DFT results

formula, system, method, remark, log10 of the defect diffusion coefficient in cm²/s for charge state +1 at 100 °C, log10 of the defect diffusion coefficient in cm²/s for charge state +1 at 200 °C, log10 of the defect diffusion coefficient in cm²/s for charge state +1 at 300 °C, log10 of the defect diffusion coefficient in cm²/s for charge state +1 at 400 °C
interstitial H in amorphous InGaZnO4 of low density (4.75 g/cm³), 168-atom sample no. 5, HSE06 (relaxed in HSE06) + transition-state theory with r2SCAN prefactors, "a learned potential made the glass; the activation energy is too high, to judge by measurements", -20.8, -16.6, -13.9, -12.0